We ran r²SCAN on SnZn₂SiN₄ (space group I4̄) (+2% isotropic strain within the (001) plane) and found that its ε_zz (z normal to the (001) plane) is -2.338 %.